Relaxed structures from a DFT study of Si on C's site near the interface of SiO2 on 4H-SiC(1-100)

They can include metastable forms and reference structures, such as a clean host or a free molecule. Learned potentials proposed many of the starting structures, and made any amorphous part.

A periodic cell (C159H8O138Si225, charge -2), relaxed in HSE06:
530
Lattice="12.3112 10.0772 0 -12.3112 10.0772 0 -0.1149 0.7693 25.09" pbc="T T T"
C -7.694 7.192 0.142
Si -4.723 15.289 0.071
Si -4.677 5.162 0.213
Si 4.526 5.302 0.225
C -4.536 7.072 0.196
H -9.276 10.041 0.181
H 3.042 10.017 0.212
Si 4.527 15.356 0.183
C 1.489 17.27 0.212
Si 1.479 5.302 0.346
C 1.479 7.188 0.283
C 4.576 7.19 0.254
Si 1.463 15.381 0.312
C -1.582 17.119 0.324
Si -1.562 5.151 0.393
C -1.567 7.041 0.4
Si -1.598 15.238 0.364
C -6.246 14.654 1.047
Si 3.025 2.795 1.145
Si -9.259 7.767 1.11
Si -6.142 7.773 1.05
Si 6.208 7.758 1.143
Si 9.117 7.796 1.093
Si -6.223 12.79 1.141
Si 3.018 12.87 1.136
C -3.191 14.639 1.126
C 6.073 14.654 1.061
Si -0.061 17.84 1.145
Si -0.019 2.655 1.181
C -3.158 4.549 1.164
C -0.011 4.542 1.204
C 3.021 4.678 1.218
Si -3.097 7.763 1.213
Si -0.032 7.765 1.215
Si 3.055 7.762 1.181
C -9.268 9.634 1.201
C -0.081 9.643 1.226
C 3.035 9.634 1.242
C -6.143 9.653 1.173
C -3.119 9.656 1.205
C 6.139 9.687 1.242
C 9.203 9.721 1.226
Si -0.028 12.739 1.172
Si -3.142 12.807 1.23
Si 6.089 12.756 1.157
C -0.022 14.622 1.177
C 3.025 14.766 1.185
C -0.082 19.724 1.206
Si -3.122 2.7 1.256
C 1.527 2.088 2.046
Si -10.819 10.273 2.044
Si -7.721 10.287 2.027
C -7.765 12.179 2.018
C 1.517 12.174 2.045
C 4.531 12.195 2.027
C -1.558 2.1 2.102
Si -4.65 10.279 2.1
Si -1.593 10.277 2.115
Si 1.496 10.279 2.066
Si 4.587 10.286 2.061
Si 7.659 10.272 2.114
Si 10.717 10.279 2.116
C -4.687 12.169 2.072
C -1.58 12.169 2.083
C 7.631 12.18 2.089
Si -6.207 5.219 2.879
Si -3.136 5.218 2.937
Si 6.098 5.248 2.871
C -6.166 7.12 2.853
Si -3.158 15.325 2.885
Si -0.045 15.29 2.941
Si 3.035 15.337 2.946
C -3.117 17.208 2.925
C -0.039 17.188 2.922
C 3.047 17.224 2.908
Si -0.033 5.207 2.972
Si 3.037 5.259 2.974
C -3.111 7.115 2.964
C -0.037 7.107 2.974
C 3.027 7.142 2.972
C 6.073 7.124 2.983
Si 1.507 2.71 3.826
C -4.676 4.603 3.817
C -1.59 4.6 3.839
C 4.575 4.602 3.82
Si -4.656 7.743 3.815
Si 7.644 7.734 3.802
Si -7.716 7.757 3.775
Si 4.573 7.756 3.844
C -10.816 9.639 3.826
C -7.721 9.644 3.809
C 1.486 9.644 3.848
C 4.571 9.651 3.848
Si -7.747 12.797 3.802
Si -4.669 12.803 3.824
Si -1.583 12.801 3.834
Si 1.501 12.795 3.821
Si 4.558 12.794 3.806
Si 7.644 12.789 3.837
C -4.678 14.683 3.801
C -1.6 14.685 3.81
C 1.501 14.685 3.843
C 4.576 14.688 3.811
Si -1.59 17.812 3.811
Si 1.496 17.829 3.806
Si -1.572 2.711 3.851
C 1.501 4.598 3.866
Si -1.572 7.741 3.851
Si 1.5 7.754 3.853
C -4.65 9.63 3.856
C -1.585 9.629 3.871
C 7.661 9.63 3.87
C 10.735 9.628 3.869
Si -0.039 0.186 4.724
C -0.033 2.085 4.724
Si -9.271 10.265 4.696
Si -6.194 10.274 4.707
Si -3.117 10.271 4.738
Si -0.042 10.273 4.733
Si 3.034 10.27 4.72
Si 6.115 10.265 4.716
Si 9.196 10.26 4.736
C -9.273 12.159 4.708
C -6.205 12.164 4.694
C -3.122 12.166 4.72
C -0.043 12.171 4.716
C 3.029 12.168 4.712
C 6.102 12.165 4.698
C 9.194 12.163 4.728
Si -4.662 5.232 5.59
Si -1.583 5.232 5.608
Si 1.496 5.231 5.631
Si 4.577 5.237 5.59
C -7.722 7.13 5.569
C -4.653 7.125 5.595
C -1.577 7.123 5.626
C 1.495 7.126 5.638
C 4.564 7.13 5.634
C 7.663 7.127 5.603
Si -4.662 15.316 5.575
Si -1.587 15.314 5.582
Si 1.494 15.311 5.61
Si 4.579 15.311 5.581
C -1.571 17.202 5.606
C 1.502 17.205 5.6
Si -0.042 2.71 6.488
Si 3.034 2.71 6.472
C -3.117 4.6 6.489
C -0.054 4.6 6.511
C 3.042 4.598 6.508
Si -0.044 7.749 6.516
Si 3.039 7.747 6.515
Si 6.124 7.747 6.479
Si -6.188 7.752 6.468
Si -3.115 7.751 6.494
C -9.272 9.635 6.48
C -6.188 9.638 6.482
C -3.108 9.639 6.51
C -0.044 9.638 6.511
C 3.029 9.638 6.502
C 6.122 9.637 6.494
C 9.209 9.637 6.513
Si -6.195 12.791 6.454
Si -3.112 12.793 6.486
Si -0.047 12.794 6.481
Si 3.03 12.789 6.472
Si 6.114 12.784 6.457
Si 9.201 12.785 6.492
C -6.198 14.676 6.468
C -3.116 14.679 6.479
C -0.054 14.682 6.495
C 3.042 14.681 6.495
C 6.109 14.674 6.467
Si -3.111 17.824 6.485
Si -0.042 17.823 6.492
Si 3.048 17.824 6.472
C -0.035 19.711 6.503
Si -7.73 10.265 7.349
C -7.73 12.159 7.327
C 4.577 12.159 7.328
C -1.568 2.091 7.401
C 1.489 2.082 7.363
Si -10.812 10.265 7.372
Si -4.649 10.271 7.368
Si -1.571 10.274 7.399
Si 1.493 10.269 7.383
Si 4.579 10.262 7.357
Si 7.665 10.265 7.37
Si 10.745 10.268 7.394
C -4.656 12.163 7.352
C -1.572 12.172 7.397
C 1.483 12.164 7.361
C 7.655 12.16 7.354
C -6.175 7.12 8.241
Si -6.194 15.307 8.229
Si 6.114 15.305 8.228
Si -3.11 5.232 8.261
Si -0.058 5.229 8.286
Si 3.045 5.227 8.287
C -3.109 7.125 8.272
C -0.049 7.122 8.302
C 3.045 7.12 8.3
C 6.139 7.12 8.255
Si -3.108 15.311 8.253
Si -0.058 15.308 8.273
Si 3.045 15.304 8.275
C -3.103 17.202 8.27
C -0.042 17.199 8.285
C 3.055 17.198 8.265
Si 1.48 2.7 9.124
C -4.663 4.597 9.093
Si -7.696 7.735 9.133
Si 4.616 7.734 9.148
Si 7.672 7.75 9.149
Si -4.645 7.752 9.146
C -7.72 9.619 9.118
C -4.637 9.637 9.143
C 4.589 9.618 9.127
C 7.678 9.636 9.147
Si -7.724 12.786 9.074
Si -4.654 12.79 9.114
Si 1.477 12.778 9.122
Si 4.585 12.783 9.073
Si 7.657 12.786 9.114
C -4.66 14.676 9.094
C 1.481 14.668 9.144
Si 1.507 17.822 9.146
Si -1.565 2.714 9.182
C -1.592 4.607 9.214
C 1.48 4.59 9.156
C 4.604 4.597 9.169
Si 1.501 7.746 9.167
Si -1.59 7.752 9.186
C -10.815 9.632 9.155
C -1.562 9.642 9.181
C 1.49 9.633 9.165
C 10.755 9.639 9.178
Si -1.567 12.795 9.18
C -1.59 14.686 9.207
C 4.601 14.673 9.163
Si -1.584 17.827 9.178
C -9.264 12.126 9.907
C 3.044 12.125 9.905
C 6.103 12.148 9.949
Si -9.256 10.229 10.001
Si 3.053 10.228 10.007
Si -6.188 10.267 9.985
Si -3.102 10.278 10.043
Si 6.125 10.264 9.987
Si 9.214 10.275 10.042
C -6.207 12.149 9.952
C -3.122 12.159 10.016
C 9.19 12.157 10.014
C -0.02 2.098 10.108
Si -0.03 10.273 10.088
C -0.022 12.177 10.108
Si -0.026 20.348 10.083
Si -4.666 5.235 10.833
Si -4.664 15.313 10.835
Si 1.476 5.236 10.917
C -7.648 7.114 10.921
C -4.636 7.135 10.93
C 1.51 7.127 10.944
C 4.665 7.115 10.936
C 7.681 7.135 10.937
Si 1.478 15.313 10.906
C 1.515 17.203 10.926
Si 4.646 5.221 10.974
Si -1.599 5.258 11.014
C -1.606 7.152 10.993
Si -1.598 15.335 11.009
Si 4.644 15.297 10.967
C -1.602 17.228 10.989
Si -9.279 12.778 11.6
Si 3.03 12.775 11.598
C 3.031 4.588 11.737
Si -6.245 12.753 11.7
Si 6.065 12.752 11.695
C 3.03 14.663 11.729
C -3.194 4.563 11.772
Si 3.108 7.696 11.773
Si -6.14 7.805 11.822
Si -0.038 7.762 11.812
Si 6.178 7.806 11.831
C -9.237 9.569 11.784
C 3.073 9.569 11.791
C -6.175 9.679 11.753
C -3.093 9.697 11.835
C 6.138 9.679 11.756
C 9.224 9.697 11.835
Si -3.106 12.762 11.784
Si 9.207 12.762 11.78
C -6.104 14.626 11.847
C -3.193 14.641 11.775
C 6.205 14.625 11.843
Si -0.033 17.837 11.803
Si 3.108 17.773 11.76
Si -0.017 2.752 11.918
C -0.051 4.648 11.926
Si -3.142 7.821 11.863
C -0.021 9.627 11.89
Si -0.017 12.828 11.918
C -0.048 14.724 11.918
Si -3.136 17.898 11.867
C -0.016 19.702 11.886
C 1.613 2.053 12.647
Si -7.721 10.281 12.637
Si 4.592 10.281 12.639
C 1.613 12.128 12.649
C -7.799 12.17 12.577
C -4.711 12.197 12.627
C 4.512 12.17 12.572
C 7.601 12.197 12.62
C -1.58 2.088 12.707
Si -10.737 10.223 12.684
Si 1.573 10.221 12.693
Si -4.666 10.33 12.664
Si 7.649 10.332 12.66
C -1.58 12.164 12.71
Si -1.551 10.292 12.791
Si 10.765 10.293 12.79
O -3.615 4.937 13.127
O -3.615 15.019 13.129
O 3.28 6.924 13.227
O 3.282 16.999 13.211
O -0.09 7.099 13.312
O -0.079 17.173 13.303
Si 2.986 5.334 13.438
Si 2.988 15.41 13.429
O -5.928 7.503 13.451
O 6.395 7.512 13.462
O -3.341 7.562 13.493
Si -5.155 14.522 13.503
Si 7.157 14.516 13.497
O -3.332 17.648 13.5
Si 0.078 5.506 13.609
Si 0.084 15.578 13.6
H -1.649 2.479 13.731
H -1.65 12.557 13.732
O 2.121 2.528 13.928
O 2.125 12.607 13.928
O -4.997 12.912 13.864
O 7.313 12.907 13.86
H -7.68 9.832 14.042
H 4.634 9.836 14.046
Si -8.55 12.856 14.108
Si 3.766 12.858 14.103
O 1.561 5.25 14.18
O -10.551 9.731 14.22
O -4.704 9.719 14.179
O 1.754 9.718 14.226
O 7.617 9.732 14.178
O 1.566 15.327 14.175
O 3.997 4.402 14.312
Si -4.653 8.091 14.322
Si 7.669 8.106 14.331
O 4.002 14.482 14.303
O -1.481 9.829 14.367
O 10.846 9.846 14.371
O -5.66 5.111 14.836
O -0.911 5.089 14.813
O -0.907 15.142 14.795
O -5.67 15.197 14.84
O -8.106 12.156 15.468
O 4.218 12.158 15.459
Si 1.795 8.995 15.669
O 2.834 17.814 15.718
Si 1.803 19.073 15.655
O 2.817 7.73 15.757
O -4.634 7.798 15.912
O 7.687 7.832 15.925
Si -1.104 9.392 15.886
O 0.279 18.596 15.936
Si -1.085 19.478 15.887
O 0.267 8.524 15.951
O -1.213 3.057 16.409
Si -0.927 4.649 16.367
O -7.183 6.404 16.432
O -1.259 13.142 16.434
Si -0.946 14.728 16.357
Si -6.179 15.231 16.368
Si 6.145 15.222 16.362
O 5.098 6.397 16.456
O -2.317 8.614 16.582
O -2.299 18.71 16.587
Si -8.273 7.521 16.793
Si 4.021 7.522 16.841
O -9.986 10.07 16.762
O 2.321 10.08 16.763
O -0.806 10.666 16.813
O 11.551 10.664 16.827
Si -8.077 12.901 16.903
Si 4.226 12.904 16.895
O -6.788 13.845 16.936
O 5.509 13.855 16.94
O -7.635 9.019 17.041
O 2.999 3.843 17.098
O 0.494 4.901 17.137
O -2.14 5.378 17.121
O 4.666 9.021 17.064
O 2.981 13.915 17.07
O 0.477 14.971 17.128
O -2.154 15.493 17.077
O -4.837 5.217 17.225
Si -3.764 8.293 17.225
Si 8.564 8.325 17.237
O -4.854 15.337 17.229
Si -0.558 2.019 17.462
Si -0.585 12.089 17.461
O 0.992 2.403 17.713
Si -8.661 10.126 17.707
Si 3.642 10.135 17.718
O 0.971 12.465 17.67
Si 1.581 3.909 17.846
Si 1.563 13.966 17.82
O -8.083 11.628 17.908
O 4.222 11.639 17.904
Si -3.482 5.469 18.016
O -4.473 9.57 17.969
O 7.894 9.616 17.99
Si -3.482 15.572 17.997
O 3.314 7.118 18.24
O 3.324 17.173 18.185
O -3.602 7.081 18.322
O -3.584 17.181 18.323
O -1.229 2.186 18.912
O -1.22 12.226 18.927
O -3.401 14.385 19.107
O -3.421 4.313 19.162
O -9.003 9.556 19.185
O 3.282 9.596 19.197
O 1.869 4.327 19.374
O 1.855 14.348 19.355
Si -8.786 7.978 19.53
Si -4.209 10.149 19.494
Si 8.145 10.14 19.545
Si 3.462 8.022 19.588
O -2.633 9.758 19.618
O 9.736 9.773 19.644
O -4.373 11.797 19.71
O 7.981 11.803 19.826
O -7.265 7.743 19.986
O -0.06 18.428 19.953
O 4.961 7.779 20.101
O -0.487 8.208 20.344
Si -3.749 13.262 20.264
Si 8.616 13.279 20.35
Si -0.952 2.177 20.512
O 2.215 7.635 20.519
O 7.143 9.235 20.477
O -5.174 9.282 20.511
Si -1.004 12.263 20.533
Si -1.278 19.397 20.511
O 2.425 17.583 20.579
Si -1.549 9.38 20.756
Si 1.241 14.451 20.849
Si 1.268 4.372 20.877
O 0.502 15.899 20.94
Si 0.855 17.487 20.95
O 0.245 3.131 21.002
O 0.48 5.784 21.035
O 11.696 10.736 20.961
O 0.183 13.239 21.014
O -2.329 2.77 21.106
Si 0.727 7.387 21.088
Si -6.105 8.04 21.063
Si 6.222 8.004 21.122
O -0.728 10.752 21.055
O -2.407 12.841 21.069
O 6.926 6.54 21.249
O -5.309 6.646 21.29
O -4.611 14.118 21.338
O 7.858 14.225 21.469
O -1.895 18.455 21.603
O -2.539 8.934 21.945
O 2.442 14.24 21.945
O 2.47 4.174 21.968
Si -4.513 15.552 22.145
Si -4.446 5.611 22.204
O -2.996 16.188 22.254
O -3.016 6.404 22.383
O 0.706 18.048 22.449
O -6.871 8.327 22.45
O 5.433 8.302 22.495
O 0.686 7.92 22.595
Si -2.708 17.733 22.749
O 8.15 8.327 22.898
Si -2.888 7.878 23.086
O -9.364 9.034 23.142
O 2.982 8.973 23.213
Si 2.75 4.537 23.527
Si 2.736 14.594 23.502
Si -7.822 8.928 23.596
Si 1.408 18.893 23.62
O -4.954 5.443 23.741
Si 1.452 8.803 23.699
Si 4.545 8.898 23.699
O -11.567 10.313 23.692
O 0.779 10.305 23.725
O -7.288 10.472 23.723
O -4.982 15.265 23.669
O 4.079 5.455 23.794
O 4.985 10.484 23.761
O 4.089 15.498 23.764
O 1.447 5.426 23.936
O -4.282 8.219 23.904
O -1.81 10.937 23.923
O 10.481 10.937 23.903
O -4.647 10.972 23.889
O 7.657 11.049 23.884
O 1.451 15.509 23.902
O -1.697 18.092 23.988
H -1.626 5.502 24.074
O -1.636 8.115 24.085
H -1.629 15.529 24.066
Si 7.544 8.19 24.51
Si -0.348 1.042 24.583
O 2.858 3.279 24.587
Si -0.322 11.111 24.598
Si -6.124 11.195 24.573
Si 6.18 11.153 24.617
Si -3.229 11.29 24.633
Si 9.073 11.308 24.644
O 2.842 13.353 24.578
O -0.107 2.66 24.79
O -0.096 12.729 24.791
O -6.367 12.789 24.767
O 5.945 12.78 24.784
O -3.218 12.902 24.835
O 9.119 12.938 24.837
